Calculated properties

[r2SCAN] TaN (P-6m2), dissolved Pt, rich limits set by the pure elements or spontaneous vacancies, ignoring other compounds (remark: this method missed its lab check; this route is in doubt): Q (V_N mechanism, equilibrium, Ta-rich, from the most stable site) = 8.55 eV, equilibrium activation energy Q for diffusion via N vacancies in the N-rich limit, measured from its lowest-energy site = 16.51 eV
[ωB97M-V//ωB97X-D3(BJ) (ωB97X-V for some structures)] the gas-phase oxidative addition RuCl2(CO)2 + SiH2Cl2 → Ru(SiH2Cl)Cl3(CO)2: κ_Eckart at 100 °C for the highest TS on the triplet path = 1, κ_Eckart at 200 °C for the highest TS on the triplet path = 1, κ_Eckart at 300 °C for the highest TS on the triplet path = 1, κ_Eckart at 400 °C for the highest TS on the triplet path = 1
[LAK on r2SCAN geometries] amorphous In-Ga oxide (In:Ga = 1:5), Ga atom (with a share of the trapped electrons; neighbours O at 1.87, 1.91 and 1.96 Å; nearest metal Ga at 2.66 Å; 1.73 Å from the defect) at an O vacancy (charge 0; the missing O was bonded to 1 In and 2 Ga; nearest metals Ga at 1.5 Å, Ga at 1.7 Å, In at 2.2 Å, Ga at 3.5 Å and Ga at 3.6 Å) (remark: such values missed their lab check; a learned potential made the glass): quadrupole interaction constant C_Q of the ⁷¹Ga nucleus = 20.4 MHz, electric field gradient asymmetry parameter = 0.50
[r2SCAN on HSE06 geometries] rutile germania, Pt_Ge center, charge +1, spin 1/2, about D2h symmetry, nucleus: Ge with 6 O at 1.87 to 1.93 Å, 3.47 Å from the atom with the most spin, mean of 4 alike (remark: the isotropic part lacks core polarization): isotropic hyperfine coupling A_iso of the ⁷³Ge nucleus = 1.05 MHz, anisotropic ⁷³Ge hyperfine coupling constant b (A∥ = a + 2b) = -0.02 MHz
[HSE06] ordered Hf0.5Zr0.5O2 (Pc), Au_Hf center, total magnetic moment 0 μB for q = -3 and 1 μB for q = -4 (remark: it has rearranged away from the named sites; one charge is never the lowest (negative U); such barriers missed their lab check, and real ones can be far lower): classical barrier to electron trapping by the defect in charge state -3, from configuration-coordinate curves = 0.27 eV
[r2SCAN] O diffusion along the Σ17 (410)[001] symmetric tilt grain boundary in fcc Cu (remark: this method missed its lab check): E_segr vs the solute in its ground-state site in bulk Cu (<0 = bound) = -1.31 eV
[r2SCAN] tetragonal TaAl3 (tantalum trialuminide) (I4/mmm), D0₂₂, shear (110)/[1-10], all other stress components relaxed: ε⊥ (normal to the slip plane) at shear strain γ = 1.4% = 0.0 %, ε⊥ (normal to the slip plane) at shear strain γ = 3.5% = 0.0 %, ε⊥ (normal to the slip plane) at shear strain γ = 7% = -0.1 %, ε⊥ (normal to the slip plane) at shear strain γ = 10.5% = -0.1 %, ε⊥ (normal to the slip plane) at shear strain γ = 14% = -0.2 %
[r2SCAN+rVV10] polar o-Hf0.5Zr0.5O2 with 12.5% of the cations replaced by Cr and 3.12% of the O sites left vacant as compensation, zero stress, one Hf14Zr14Cr4O62 SQS supercell, coherent switching path through the t-phase (remark: not checked against measurements; the tetragonal structure is distorted): reaction energy of polarization switching, E_final − E_initial, without dopant rearrangement = 17.9 meV per formula unit, switched charge density along c divided by two (Ps) = 43.3 μC/cm2
[r2SCAN] amorphous Ga-Zn oxide (Ga:Zn = 2:1), O atom (bonded to 3 Ga; to 2 Ga and 1 Zn without the defect; 1.87 Å from the defect) at an O vacancy (charge +2; the missing O was bonded to 2 Ga and 1 Zn; nearest metals Ga at 2.0 Å, Ga at 2.3 Å, Zn at 2.5 Å, Ga at 3.1 Å and Ga at 3.4 Å) (remark: not checked against measurements; a learned potential made the glass; includes a lasting rearrangement of the glass; without the cell's charged background, about 0.2 eV higher per unit of positive charge; with the core hole its sign may differ): initial-state contribution to the O 1s binding energy shift from the average over O atoms in the defect-free film = 0.91 eV, O 1s binding energy shift in the initial-state approximation, relative to the same atom without the defect = 0.90 eV
[RPBE] cubic VN (vanadium nitride) (Fm-3m), pure shear stress on the (001) plane in the [110] direction (remark: in r2SCAN the structure is unstable, or nearly so, even before it's strained): Cauchy shear stress τ under 1.4% shear deformation = 1.82 GPa, Cauchy shear stress τ under 3.5% shear deformation = 4.45 GPa, Cauchy shear stress τ under 7% shear deformation = 8.50 GPa, Cauchy shear stress τ under 10.5% shear deformation = 11.9 GPa, Cauchy shear stress τ under 14% shear deformation = 14.4 GPa, Cauchy shear stress τ under 17.5% shear deformation = 16.6 GPa
[r2SCAN] substitutional lithium on an titanium site in a-TiB2, site average (remark: not checked against measurements; a learned potential made the glass): E_f of the substitutional defect relative to bulk Li and bulk Ti = 1.89 eV
[HSE06] rutile SnO2 (P42/mnm), Mn on Sn's site, charge 0, spin 3/2, about D2h symmetry: spin population summed over all Mn atoms = 3.06 electrons, spin population summed over all O atoms = -0.09 electrons, spin population summed over all Sn atoms = 0.03 electrons
[DD-r2SCAN] germanium-I, Sb_Ge-H_i, lowest formation energy configuration for each q: minimum principal component of the elastic dipole tensor for q = 0 (positive = expansive) = 6.1 eV, middle principal value of the elastic dipole tensor Pij at q = 0 (positive = expands the crystal) = 6.1 eV, elastic dipole tensor, max. principal value (q = 0, > 0 for expansion) = 9.4 eV
[HSE06] hafnon (hafnium silicate), Bi_Hf center, total magnetic moment 1 μB for q = 0 and 0 μB for q = -1 (remark: such barriers missed their lab check, and real ones can be far lower): Eb,p (classical, CC diagram, q = -1 before capture) = 0.46 eV, Marcus-theory energy barrier to hole capture, initial charge -1 = 0.34 eV
[r2SCAN] substitutional Mo on Rh sites at the RhAl(110)/O-terminated α-quartz SiO2(0001) coincidence interface, substitution at the most compressed Rh site, coverage one solute per 1.25 nm², 10 and 6 surface cells matched, relative rotation 0°, SiO2 strained 0.9% and -1.1% (remark: not checked against measurements; an idealized interface, with no sites tried inside the SiO2; the partner has distorted): solute segregation energy, referenced to a substitutional site in bulk RhAl (negative values favour segregation) = 0.41 eV
[binary-encounter-Bethe (BEB) theory on G0W0 levels//ωB97X-D3(BJ)] gaseous TaCl3(OMe), name: trichloro(methoxo)tantalum (remark: not checked against measurements): Maxwellian electron-impact ionization rate coefficient at Te = 2 eV = 6.2e-16 m³/s, Maxwellian electron-impact ionization rate coefficient at Te = 3 eV = 4.4e-15 m³/s, Maxwellian electron-impact ionization rate coefficient at Te = 5 eV = 2.8e-14 m³/s, Maxwellian electron-impact ionization rate coefficient at Te = 10 eV = 1.4e-13 m³/s